First-principles data

| Crystal | Symmetry | Case | observed | Functional | Remark | Result |
|---|---|---|---|---|---|---|
| LiMnFeO4 | Imma, no. 74 | - | - | r²SCAN | without scattering by spins | κ_L along a at 300 K (BTE, r2SCAN) 17.07 W m⁻¹ K⁻¹; component of the lattice thermal conductivity tensor along b at 300 K (DFT-r2SCAN, BTE) 13.29 W m⁻¹ K⁻¹; c-axis phonon thermal conductivity κ_ph at T = 300 K (Boltzmann transport equation, r²SCAN meta-GGA) 14.06 W m⁻¹ K⁻¹; mean κ_lat at 300 K with no phonon–isotope scattering (r2SCAN phonon BTE) 14.89 W m⁻¹ K⁻¹; largest eigenvalue of κ_lat (r2SCAN, phonon BTE, T = 300 K) 17.07 W m⁻¹ K⁻¹ |
| ScCr(BO3)2 | R-3, no. 148 | - | - | HSE06, on the structure from r2SCAN | - | electronic dielectric constant 3.70 |
| dithorium oxide phosphate | Cmce, no. 64 | - | - | r²SCAN | - | density 5.15 g/cm^3; decomposition energy ΔE_d (compound minus competing phases) 9 meV atom⁻¹; cohesive energy E_c 6.69 eV per atom |
| AuInSe2 | I-42m | - | - | r²SCAN | - | V/N 28.9 Å³/atom |
| (-211) Pd13Te2 surface | P-1, no. 2 | - | - | r²SCAN | - | specific surface energy 1.18 J m-2 |
| Mg2ZnAl3 | R-3m | - | - | phonons alone in r2SCAN, at 300 K | - | electron MFP at 300 K (r²SCAN, incl. SOC correction if any) 9.4 nm; ρ_ph(300 K) 8.66 μΩ·cm |
| Sc4AlN3 | P63/mmc, no. 194 | - | - | r²SCAN | - | V/N 13.7 Å³/atom |
| AsTeSe2 | P1 | - | - | r²SCAN | - | density 4.08 g/cm^3; decomposition energy ΔE_d (compound minus competing phases) 37 meV atom⁻¹; cohesive energy E_c 2.61 eV per atom |
| cubic Laves phase GdNi2 | - | - | saturation magnetisation = 1.696 T (MgCu2 type, 0 K) | r²SCAN | - | largest atomic magnetic moment 7.13 μB; magnetization 1.80 T; absolute value of the spin polarization at E_F 19 %; energetic preference for ferromagnetism over the lowest-lying alternative ordering 8 meV per magnetic atom |
| Hf3AlO | Cmcm | (010) surface | - | r²SCAN | - | specific surface energy 1.61 J m-2 |
| wurtzite GaAs | P63mc | - | GaAs (F-43m): band gap = 1.42 eV (300 K, bulk) | HSE | - | calculated electronic band gap 1.35 eV |
| Ca2CuCoN2 | Pmmm | - | - | r²SCAN | - | density 4.25 g/cm^3; decomposition energy ΔE_d (compound minus competing phases) 6 meV atom⁻¹; cohesive energy E_c 4.41 eV per atom |